DFT results

When a (11-20)-oriented SrCuGe surface (space group P-6m2, hexagonal) (12.5 Å slab) is calculated with PET-MAD-S 1.6 (machine-learned potential), the surface energy per unit area is 1.0 J m-2. When the (001) surface of W2Mo8Cr (space group C2/m) (13.4 Å film) is calculated with r²SCAN, the surface energy per unit area is 3.7 J m-2. When a (010)-oriented Pb4SnSTe4 surface (space group Cm, monoclinic) (9.1 Å slab) is calculated with HSE03 (remark: doubtful: it includes the strain energy of another functional's geometry), the surface energy per unit area is 0.2 J m-2. When a (001)-oriented Ta6Mo5Co surface (space group Immm, orthorhombic) (13.5 Å slab) is calculated with r²SCAN, the surface energy per unit area is 3.0 J m-2. When a (110)-oriented Hf2MnRh surface (space group Fm-3m, cubic) (4.5 Å slab) is calculated with GGA-PBEsol, the surface energy per unit area is 2.2 J m-2. We ran GGA-PBEsol on a (100)-oriented Sr3SiCl2 surface (space group Immm, orthorhombic) (12.2 Å slab) and found that its surface energy per unit area is 0.4 J m-2. We ran PET-OMat-S (machine-learned potential) on a (11-20)-oriented CaZnGe surface (space group P63/mmc, hexagonal) (6.4 Å slab) and found that its surface energy per unit area is 1.0 J m-2. When the (10-10) surface of AgCuNiSn (space group R-3m) (6.3 Å film) is calculated with HISS (remark: doubtful: it includes the strain energy of another functional's geometry), the surface energy per unit area is 1.3 J m-2.